First-principles data

reaction Al(N(CH3)2)(iPr-amd)* → Al(N(CH3)2)* + iPr-amd* on Al-terminated NiAl(100), iPr-amd: N,N'-diisopropylacetamidinate
functional: harmonic transition-state theory on optB88-vdW//rev-vdW-DF2
remark: the same calculation in rev-vdW-DF2 missed its lab check on barriers
log₁₀ of the forward rate constant k<sub>f</sub> (s⁻¹) at 200 °C: 7.4
log₁₀ of the forward rate constant k<sub>f</sub> (s⁻¹) at 300 °C: 8.5
log₁₀ of the forward rate constant k<sub>f</sub> (s⁻¹) at 400 °C: 9.2
log10(k<sub>rev</sub>/s⁻¹) at 300 °C, per site at unit coverages: 4.2

In vacancy close to the In<sub>0.5</sub>Ga<sub>0.5</sub>As(110)/Al<sub>2</sub>O<sub>3</sub> interface, 2.6 Å into the In0.5Ga0.5As from interface 2, the lower (110) face of In0.5Ga0.5As against Al2O3, at a site bonded to 4 As, Fermi level at the VBM of In0.5Ga0.5As, against tetragonal In
functional: r2SCAN
remark: one site in one model; includes a wider rearrangement of the stack; not checked against measurements
formation energy for a defect charge of 0: 2.55 eV

interstitial O in amorphous In-Ga-Zn oxide (In:Ga:Zn = 5:1:6), at a site where it rests at charge 0 as a peroxide ion, with O bonded to In at 2.17 Å, Zn at 2.21 Å, In at 2.55 Å, and O bonded to In at 2.13 Å, In at 2.38 Å, In at 2.41 Å
functional: HISS
remark: a learned potential made the glass; not checked against measurements, and a related check on crystals missed; a single hole may be bound too weakly; one site in one model; a lower form of another sort isn't counted
U_eff: -1.54 eV

gaseous VHEt3, name: triethylhydridovanadium
functional: PBE0-D3(BJ)//ωB97X-D3(BJ)
remark: not checked against measurements
ionization energy without geometry relaxation: 7.24 eV
adiabatic IP (cation undergoes rearrangement): 5.49 eV
vertical electron affinity: 0.99 eV
adiabatic electron affinity EA_ad: 1.58 eV
anion VDE: 1.91 eV

Ge(100)-(2×1) with every dimer capped by one OH and one H, the OH groups aligned on one side of the row, surface O atom (bonded to Ge, and to Hf of the adsorbate; 0.1 Å above the adsorbate-free surface's top heavy atom) beside reacted Hf(NMe2)4 (turned into C8H26HfN4O (with H2O from the slab, on Ge and O)), at a coverage of 0.78/nm²
functional: PBEsol ΔSCF on r²SCAN+rVV10 geometries
remark: its lab check passed, but had no case like this; other products may be lower
O 1s core ionization energy (relative to the vacuum level of the surface with no adsorbate, calibrated using one experimental peak): 534.09 eV

gaseous Rh(OMe), name: methoxorhodium
functional: G0W0@ωB97X-D3(BJ)//ωB97X-D3(BJ)
remark: not checked against measurements
binding energy of occupied level 1, counted from the highest, with levels of like energy grouped: 7.9 eV
binding energy of occupied level 2, counted from the highest, with levels of like energy grouped: 8.0 eV
binding energy of occupied level 3, counted from the highest, with levels of like energy grouped: 8.3 eV
binding energy of occupied level 4, counted from the highest, with levels of like energy grouped: 8.6 eV
binding energy of occupied level 5, counted from the highest, with levels of like energy grouped: 9.1 eV
binding energy of occupied level 6, counted from the highest, with levels of like energy grouped: 9.5 eV

clean Al(111) surface after addition of 1.2 F/nm², recoil ejection of AlF from the surface, AlF recoiling as a unit along the outward normal, bound to the surface by 6 Al–Al bonds, its Al initially 1.69 Å below the uppermost atom, 0.83 nm² supercell at 0 K
functional: r²SCAN molecular dynamics
remark: this method missed its lab check on differences between elements' cohesive energies; the threshold for a recoil of one of its atoms alone could be quite different
critical recoil energy: 2.56 eV
threshold recoil energy / frozen-atom removal energy: 1.11

Si(111) with one Cl on each top Si atom, etch step Cl(g) → Cl (on the site's own Si), with the surface's Si-Si and Si-Si (the named bond) parted, and Si-Cl formed (the first reaction of Cl• near the Si-Si back bond of (*Si)2SiCl2; once the site has reacted with 1 Cl2), simulation cell with a 1.15 nm² cross-section parallel to the surface
functional: r²SCAN+rVV10
remark: an adsorbed atom starts beneath the surface; includes the strain of a crowded layer; without the halogen atom's spin-orbit coupling
ZPE correction to E<sub>TS</sub> (referenced to separated reactants): 0.00 eV
zero-point energy contribution to the adsorption energy prior to reaction: 0.01 eV

H2 adsorbed on Ru(10-15) precovered with 3.0 tmm per nm², 1.35 nm² cell, tmm: trimethylenemethane
functional: r²SCAN+rVV10//rev-vdW-DF2
remark: the same calculation in rev-vdW-DF2 missed its lab check on clean surfaces; the search may have missed a lower arrangement of the layer
energy of adsorption (negative = exothermic): -0.44 eV

clean (10-10) surface of AlN, surface N atom (bonded to 3 Al, and to Ta of the adsorbate; 0.1 Å above the adsorbate-free surface's top heavy atom) beside reacted TaCl5 (split into Cl4Ta (on Al and N) and Cl (on Al)), at a coverage of 1.08/nm²
functional: PBEsol ΔSCF on r²SCAN+rVV10 geometries
remark: its lab check passed, but had no case like this; other products may be lower
N 1s core ionization energy (relative to the vacuum level of the surface with no adsorbate, calibrated using one experimental peak): 401.82 eV
N 1s relative binding energy (substrate line set to zero): 0.46 eV

a-SiO<sub>2</sub> at a surface coverage of 4.1 OH/nm², reaction O-H* + O-Sn(OH)3* → (O)2Sn(OH)2* + H2O (condensation; following O-H* + SnCl4 → O-SnCl3* + HCl and then O-SnCl3* + H2O → O-SnCl2(OH)* + HCl and then O-SnCl2(OH)* + H2O → O-SnCl(OH)2* + HCl and then O-SnCl(OH)2* + H2O → O-Sn(OH)3* + HCl; the grafted Sn is bonded to one O and one OH of the surface), calculated in a cell of 1.45 square nanometers
functional: r²SCAN+rVV10
remark: one patch of a glass that a learned potential made
slab HOMO energy vs. vacuum after reaction (any gas-phase product removed): -8.40 eV
lowest unoccupied energy level of the product slab with respect to vacuum, without any gaseous by-product: -3.43 eV
net change over the step in the simulation cell's out-of-plane dipole (positive outwards, initial surface to final surface, any gas-phase product removed): -0.30 e Å

amorphous silicon oxycarbide with 9% C and no H
functional: r²SCAN on r²SCAN+rVV10 cells
remark: the glass is a bond-switching model
static dielectric constant: 4.67
electronic dielectric constant: 2.57

β-phase Si<sub>3</sub>N<sub>4</sub> (0001) surface with areal densities of 6.0 NH<sub>2</sub>/nm² and 6.0 NH/nm², band of the antisymmetric Hf-N stretch of NH2 bonded to Hf (2 modes per cell) at the reacting site after the step N-HfCl(NH2)2* + NH3 → N-Hf(NH2)3* + HCl (earlier: HfCl4 binds at N-H and loses Cl as HCl, then NH3 replaces the grafted group's Cl with NH2, releasing HCl (twice)), cell covering 1.5 square nanometres
functional: r²SCAN+rVV10
remark: such values missed their lab check in r2SCAN+rVV10; the product may have lower forms; less sure, as it couples to atoms that were held
harmonic vibrational frequency (intensity-weighted average): 517 cm-1

layered hexagonal phase of GaN containing zinc at 8.33% and zirconium at 8.33% of the cation sites, constrained to stay flat, +2% biaxial strain relative to the wurtzite phase's (0001) plane, one Ga<sub>40</sub>Zn<sub>4</sub>Zr<sub>4</sub>N<sub>48</sub> SQS cell
functional: r²SCAN+rVV10
average Bader charge of Ga: 1.69 e
average Bader charge of Zn: 1.13 e
average Bader charge of Zr: 2.32 e
average Bader charge of N: -1.70 e

polar orthorhombic HfO<sub>2</sub> (space group 29) with cation-site Cr at 12.5% and compensating O vacancies on 3.12% of the O sublattice, no applied stress, one quasirandom Hf<sub>28</sub>Cr<sub>4</sub>O<sub>62</sub> supercell, single-domain homogeneous reversal by way of the T phase (P4_2/nmc)
functional: LDA
remark: not checked against measurements; the tetragonal structure is distorted
barrier height for polarization switching: 107.4 meV per formula unit
energy difference between the reversed and initial states at fixed dopant positions: 48.5 meV per formula unit
ferroelectric polarization P<sub>s</sub> along c, half of the total reversal 2P_s: 44.0 μC/cm2

clean (111) surface of Cu<sub>2</sub>O, O atom (in C13H17HfO; bonded to C and Hf) of reacted Hf(MeCp)2Me(OMe) (split into C13H17HfO (on O) and CH3 (on Cu)), at a coverage of 0.81/nm²
functional: r²SCAN on r²SCAN+rVV10 geometries
remark: another termination may be more stable; the surface is metastable, as it has a lower form; includes a rearrangement of the slab; other products may be lower
Bader effective charge of oxygen in the ground state: -1.23 e